Crystal	Case	Functional	Remark	Result
OH-terminated amorphous SiO2 (4.1 OH/nm²)	reaction O-H* + O-SiF3* → (O)2SiF2* + HF (later ligand exchange; following O-H* + SiF4 → O-SiF3* + HF; the grafted Si is bonded to one O of the surface), slab model with a 1.45 nm² lateral cell	RPBE//r2SCAN+rVV10	r2SCAN+rVV10 missed its lab check on barriers; a higher saddle may lie on the way; one patch of a glass that a learned potential made	ΔE‡ 1.21 eV; E_b,rev referenced to the adsorbed products 0.57 eV
Ni(111) with 1.2×10¹⁴ cm⁻² F adsorbed on the terrace	etch step *Ni + *F → NiF(g) (the Ni is an adatom, and takes F from the terrace), periodic surface cell, 0.83 nm² in area	r2SCAN+rVV10	not checked against measurements; a higher saddle may lie on the way	kinetic barrier 0.23 eV; reverse barrier height referenced to the adsorbed products 0.35 eV
4H-SiC(0001), with one H on each top Si atom	etch step (*C)3Si• + CHF3(g) → (*C)3SiF + CHF2(g) (the dangling bond taking F from CHF3), 0.98 nm² cell	RPBE//r2SCAN+rVV10	r2SCAN+rVV10 missed its lab check on barriers; on the hexagonally stacked one of this polytype's two terraces; semilocal DFT tends to lower or remove radicals' barriers	E(TS) − E(adsorbed reactants) 0.99 eV; saddle-point energy relative to the separated-reactant asymptote 1.06 eV; reverse activation barrier with respect to the adsorbed final state 1.93 eV; overall reaction barrier, taken as the greatest climb from any state to a later one on the energy profile including desorption 1.06 eV
otherwise clean Si(001)-2×1	reaction Ge2H5* → GeH2* + GeH3* (decomposition of an adsorbed fragment; the group's GeH3 moves to a surface Si atom that is bonded to its site, and its Ge atom bonds to a surface Si atom that is bonded to its site) at neighbouring atoms of two dimers in one row (Si-Ge2H5 and Si-H), 2.36 nm² cell	rev-vdW-DF2//r2SCAN+rVV10	r2SCAN+rVV10 missed its lab check on barriers; a state with two lone dangling bonds may have a lower, spin-polarized form; other bonds change too; the reference surface relaxed to a lower form	ΔE‡ 0.54 eV